Computed values

optB88-vdW//rev-vdW-DF2 run on Mo(321) slab with a SiF adsorbate layer, lateral cell area: 1.11 nm² (remark: at best metastable in rev-vdW-DF2; a forced packing, past saturation) finished: adlayer energy of formation normalized per adsorbate, 12.6 adsorbates per nm², reference gases HF, SiH4 and H2 = -2.11 eV
optB88-vdW//rev-vdW-DF2 run on adlayer of MeCp on Si-terminated ZrSi2(021) (axes c < a < b), lateral cell area: 0.92 nm² (remark: not checked against measurements) finished: average formation energy per adsorbate with respect to CH4 and H2 gases, 1.1 adsorbates/nm² = 5.34 eV, average formation energy per adsorbate with respect to CH4 and H2 gases, 2.2 adsorbates/nm² = 5.50 eV, average formation energy per adsorbate with respect to CH4 and H2 gases, 3.3 adsorbates/nm² = 5.74 eV, average formation energy per adsorbate with respect to CH4 and H2 gases, 4.4 adsorbates/nm² = 5.97 eV, average formation energy per adsorbate with respect to CH4 and H2 gases, 5.5 adsorbates/nm² = 6.38 eV
PBE0-D3(BJ)//ωB97X-D3(BJ) run on the gas-phase dissociative electron attachment e⁻ + SnBrI2 → SnBrI⁻ + I (remark: not checked against measurements) finished: E_th (thermochemical, 0 K) = -0.75 eV
DD-RSH-CAM run on 4H-SiC (P63mc), Mg on Si's site, on the 2a site with 4 C neighbours at a mean 1.88 Å (remark: a lower state may be missing) finished: emission FWHM at 300 K for electron capture in charge state -1 = 0.41 eV
vdW-DF2 run on Si(nPr)Cl3 adsorbed on W(110), with half a layer of O in threefold hollows (2×1), coverage 0.88 per nm², reacted: split into SiC3H7Cl2 (on O) and Cl (on W), 1 Si-Cl bond opened (remark: not checked against measurements; the product may have another structure in this method; other products may be lower) finished: reactive adsorption energy from the gas (negative if exothermic) = -1.30 eV
r²SCAN+rVV10 run on wurtzite AlN with B on 20.8% of the cation sites, stress-free, one quasi-random Al38B10N48 cell, uniform polarization reversal through the layered hexagonal structure (remark: this method missed its lab check; real films switch at far lower fields) finished: E_c (intrinsic, max. path slope, forward) = 34.0 MV/cm, intrinsic switching field from the maximum slope of the energy path, backward = 33.3 MV/cm
r²SCAN+rVV10//rev-vdW-DF2 run on the reaction Al(N(CH3)2)(acac)* → Al(N(CH3)2)* + acac* on Al/Co-terminated CoAl(110), acac: acetylacetonate (remark: this method puts whole depositions too far uphill; the slab's lower magnetic state isn't used) finished: reaction energy at infinite separation of the adsorbed species = 0.41 eV
DFT-r2SCAN run on one additional Cl atom incorporated in an amorphous Ta4N5 matrix, in one cell, at the most stable site, with nearby atoms Ta 2.40, Ta 2.50, N 2.52, Ta 2.52, N 2.69, N 2.72, Ta 2.82, Ta 2.95 Å away, without zero-point energy (remark: not checked against measurements; a most stable site has a host atom moved to another place, and a lower one may have been missed; a learned potential made the glass) finished: energy of solution per solute atom at the most favorable site with respect to gas-phase Cl2 = -0.42 eV
DFT-r2SCAN run on amorphous In-Zn oxide (In:Zn = 1:1), O atom (bonded to 4 In; 3.28 Å from the defect) at an O vacancy (charge +2; the missing O was bonded to 3 In and 1 Zn; nearest metals In at 2.1 Å, Zn at 2.5 Å, In at 2.6 Å, In at 2.6 Å and In at 3.5 Å) (remark: not checked against measurements; a learned potential made the glass; includes a lasting rearrangement of the glass; without the cell's charged background, about 0.2 eV higher per unit of positive charge; with the core hole its sign may differ) finished: O 1s XPS binding energy shift (initial-state approximation) referenced to the mean of all O sites in the defect-free film = 0.08 eV, initial-state chemical shift of the O 1s XPS binding energy from the same atom's defect-free value = -0.24 eV
r²SCAN+rVV10 run on Al2SiO5 with an amorphous structure, reaction Al-O + HF → Al-F + H-O of one molecule with one Al-O bond, at one 1.72 Å bond picked for a low transition state, with the attacked Al bonded to 4 O, and the leaving O to 1 Si and 1 Al at an angle of 121° to the bond, in the product (remark: a learned potential made the glass; other bonds change too; the attacked bond doesn't fully break) finished: separation between the Al under attack and the departing O = 1.88 Å, Al(attacked)–F(molecule) distance = 1.84 Å, interatomic distance between the reacting molecule's F and the migrating H = 2.58 Å, distance between the leaving-group oxygen and the transferring hydrogen = 1.03 Å
harmonic transition-state theory on RPBE//rev-vdW-DF2 run on dissociation of adsorbed CH3CC into CH2CC* and H* on Al-terminated Al3Ta(110) finished: lg(k_fwd/s⁻¹) at 200 °C = -2.6, lg(k_fwd/s⁻¹) at 300 °C = 0.0, lg(k_fwd/s⁻¹) at 400 °C = 1.9, log10(k_rev/s⁻¹) at 300 °C, per site at unit coverages = 5.7
DFT-r2SCAN run on defect-free Si-O bonding site near the interface of an a-SiO2 film on a-InGaZnO4 (model 2), 0.8 Å into the amorphous SiO2 from interface 2, total charge 0, reaction: Si-O + H2O → Si-OH + H-O (remark: one path at one site in one model; an end point may not be fully relaxed; more than one step, with one saddle converged; not checked against measurements) finished: E_TS − E(site⁰) − E(H2O, gas) = 0.81 eV
r²SCAN+rVV10 run on wurtzite Al0.75Sc0.25N with Si on 18.8% of the cation sites and compensating vacancies on 6.25% of the cation sites, stress-free, one quasi-random Al24Sc12Si9N48 cell finished: mean Z* of N normal to the c axis = -2.70 e, Z*_33(N), mean, with axis 3 along c = -2.87 e
r²SCAN on r²SCAN+rVV10 geometries run on bare (10-10) face of AlN, intact adsorbed acetic acid, coverage 1.08 × 10¹⁴ cm⁻² (remark: at best metastable, as a reacted form is lower) finished: ΔE_vac relative to the adsorbate-free surface = 0.72 eV
r²SCAN-D4//ωB97X-D3(BJ) run on gaseous AlHBr2, name: dibromohydridoaluminium (remark: not checked against measurements) finished: adiabatic electron affinity (AEA) = 1.25 eV, vertical detachment energy of the anion = 2.27 eV
PBEsol ΔSCF on r²SCAN+rVV10 geometries run on bare (100) face of TiN, O atom (bonded to H and C, and to Ti of the surface; donating an H bond to N) of intact adsorbed iPrOH, coverage 0.86 × 10¹⁴ cm⁻² (remark: its lab check passed, but had no case like this; the hole is probably overscreened in this small cell) finished: O 1s BE (vs. E_F, one-point calibration to experiment) = 534.06 eV
DLPNO-CCSD(T)/CBS//B3LYP-D4 plus ωB97M-V/SMD solvation run on the aqueous cleavage of the Si-N bond of Si(NH2)2F-NHSiH3 (a cluster model of silicon nitride) by water, no further explicit waters, etchant at 1 mol/L, associative path (remark: this method missed its lab check; the change with temperature is unreliable; probably overstates the barrier, as another protonated group would leave first; ωB97M-V's Si-N barriers are far below those from measured etch rates) finished: log10 k (Eyring, per bond, k in s⁻¹, 80 °C, pure water) = -4.7, log10 k (Eyring, per bond, k in s⁻¹, 160 °C, pure water) = -1.5
ωB97X-D3(BJ) run on gaseous Te(vinyl)⁻, singlet, anion of: vinyltellurium finished: Hirshfeld charge of the tellurium atom = -0.65 e, q_Hirshfeld(vinyl) = -0.35 e
r²SCAN+rVV10 run on MoOCl4 over Ir(111) partly covered by a (2×2) O adlayer of one-quarter monolayer in fcc threefold hollows, coverage 0.98 per nm², reacted: split into MoOCl3 (on Ir and O) and Cl (on Ir), 1 Mo-Cl bond opened (remark: not checked against measurements; other products may be lower) finished: reactive adsorption energy from the gas (negative if exothermic) = -3.18 eV
DFT-r2SCAN run on amorphous indium gallium zinc oxide with an atomic ratio of In:Ga:Zn = 2:3:1, Ga atom (bonded to 4 O; to 5 O without the defect; 3.57 Å from the defect) at interstitial H (charge -1; as H on metal; nearest metals Ga at 1.5 Å, Ga at 1.9 Å, Ga at 3.1 Å, Ga at 3.6 Å and In at 3.8 Å) (remark: such values missed their lab check; a learned potential made the glass; usually not the lowest form at this charge; includes a lasting rearrangement of the glass) finished: gallium-71 quadrupolar coupling C_Q = -25.9 MHz, quadrupole asymmetry parameter η = 0.35
PBEsol on HSE06 geometries run on wurtzite gallium(III) nitride (P6_3mc), N vacancy, charge 0, spin 1/2, about Cs symmetry, nucleus: Ga with 3 N at 1.95 to 2.00 Å, 3.16 Å from the atom with the most spin, mean of 2 alike finished: e²qQ/h for ⁶⁹Ga = 25.8 MHz, spin density integrated over the atom's Voronoi cell = 0.129 electrons
r²SCAN-D4//ωB97X-D3(BJ) run on the gas-phase dissociative ionization e⁻ + EtOH → C2H5⁺ + OH + 2 e⁻, parent molecule: ethanol finished: E_th (thermochemical, 0 K) = 11.96 eV
r²SCAN+rVV10//rev-vdW-DF2 run on splitting of Al(C2H5)Cl2* into AlCl2* + C2H5* on the mixed aluminum/rhodium-terminated RhAl(110) surface (remark: the same calculation in rev-vdW-DF2 missed its lab check) finished: barrier height from the adsorbed reactant to the transition state = 0.38 eV, transition-state energy relative to the gas-phase reactant = -1.83 eV
ωB97M-V/SMD//B3LYP-D4 run on transition state in the aqueous cleavage of the Si-H bond of Si(GeH3)(SiH3)2-H (a cluster model of SiGe) by HF2⁻, 3 further explicit waters, etchant at 1 mol/L, direct path with no adduct; at this point: Si-F forms, Si-H breaks and H transfer finished: Si–H(leaving group) Wiberg bond index = 0.06, charge of the central Si in Knizia's intrinsic atomic orbital scheme = 0.49 e, q_IAO(leaving H) = -0.15 e, bond order (Wiberg) of the nascent Si–F bond = 0.52
r²SCAN+rVV10 run on bare silicon (001) wafer surface, 2×1 reconstructed, reaction AsH2C(CH3)3(g) → AsHC(CH3)3* + H* (dissociative adsorption) at the two atoms of one dimer (bare Ge and bare Ge), lateral cell area of 2.36 nm² (remark: this method missed its lab check on barriers) finished: ΔE‡ (from the adsorbed state) = 0.75 eV, ΔE_TS with reactants at infinite separation as reference = -0.66 eV, energy barrier of the reverse step = 1.30 eV
PBE0-D3(BJ)//ωB97X-D3(BJ) run on gaseous Zr(MeCp)2(OMe)⁻, singlet, anion of: methoxobis(methylcyclopentadienyl)zirconium (remark: more diffuse functions might bind the anion more) finished: E_el(S = 1) − E_el(S = 0) = 0.22 eV
LAK on r²SCAN geometries run on amorphous indium gallium zinc oxide with an atomic ratio of In:Ga:Zn = 1:1:2, H atom (neighbours Zn at 1.64 Å (which has 3 O), Zn at 1.84 Å (4 O); nearest O at 2.31 and 2.56 Å) at an O vacancy holding one H (charge 0; as H on metal; the missing O was bonded to 1 In, 1 Ga and 2 Zn; nearest metals In at 2.0 Å, In at 2.0 Å, Zn at 2.1 Å, Ga at 2.6 Å and Zn at 3.3 Å) (remark: not checked against measurements; a learned potential made the glass; it may ionize in a larger cell; this form is never the stable one in HSE06) finished: isotropic hyperfine coupling a_iso(¹H) = 11.3 MHz, A_min(¹H) (hyperfine principal value of smallest magnitude) = 10.4 MHz, intermediate-magnitude principal value of the ¹H hyperfine tensor = 10.9 MHz, ¹H A-tensor principal value (largest by absolute value) = 12.6 MHz
DFT-r2SCAN run on amorphous In-Ga oxide (In:Ga = 3:1), O atom (bonded to 3 In; 1.81 Å from the defect) at interstitial H (charge -1; as a hydroxyl; nearest metals In at 2.5 Å, In at 2.5 Å, In at 2.8 Å, In at 3.0 Å and In at 3.1 Å) (remark: such values missed their lab check; a learned potential made the glass; it may ionize in a larger cell; metals trap two of the electrons, and in HSE06 such forms are almost never as stable as charge +1; includes a lasting rearrangement of the glass) finished: ¹⁷O quadrupole coupling constant (C_Q) = 4.64 MHz, quadrupole asymmetry parameter η = 0.37
transition-state theory on rev-vdW-DF2//r²SCAN+rVV10 run on amorphous Al2O3 surface bearing 7.2 OH groups per nm², reaction O-H* + RuCp2 → O-Ru(C5H5)* + CpH (RuCp2 = bis(cyclopentadienyl)ruthenium), 10 Pa gas pressure, 1.11 nm² cell (remark: not checked against measurements; one patch of a glass that a learned potential made; the slab has a lower form) finished: Arrhenius activation energy for product desorption into the gas phase at 250 °C = 0.85 eV, log10 of the desorption rate constant of the gaseous product in s⁻¹ at 250 °C = 10.3
rev-vdW-DF2//r²SCAN+rVV10 run on bare ruthenium(0001), reaction CoCp(CO)2 → Co(C5H5)(CO)* + CO* (CoCp(CO)2 = dicarbonyl(cyclopentadienyl)cobalt) at a full inhibitor layer of (dimethylamino)trimethylsilane (bound by SiMe3(NMe2) → SiC5H14N* + ½ H2; 1.9 per nm²), slab cell with a surface area of 1.57 nm² (remark: not checked against measurements; the inhibitors move aside, over an unknown barrier) finished: reaction energy with the products still adsorbed, referenced to the separated reactants = -2.17 eV
LC-ωPBE-D3(BJ)/SMD//B3LYP-D4 with no outer waters run on the aqueous conversion of [In(HCO3)(OH)(H2O)4]⁺ (octahedral, singlet, ligand bound by 1 O, protonated at O) to [In(HCO3)(OH)(H2O)5]⁺ (pentagonal bipyramidal, singlet, ligand bound by 1 O, protonated at O), balanced by liquid water; ligand, in any protonation state: carbonate (remark: not checked against measurements) finished: standard-state Gibbs free energy change (25 °C) = 26.0 kJ mol⁻¹
DFT-r2SCAN run on amorphous indium gallium zinc oxide with an atomic ratio of In:Ga:Zn = 1:3:6, Ga atom (with a share of the trapped electrons; neighbours O at 1.86, 1.93 and 1.95 Å; nearest metal Ga at 2.50 Å; 1.68 Å from the defect) at an O vacancy (charge 0; the missing O was bonded to 2 Ga and 1 Zn; nearest metals Ga at 1.3 Å, Ga at 1.7 Å, Zn at 2.3 Å, Ga at 3.1 Å and Zn at 3.1 Å) (remark: such values missed their lab check; a learned potential made the glass) finished: gallium-71 quadrupolar coupling C_Q = -23.7 MHz, quadrupole asymmetry parameter η = 0.18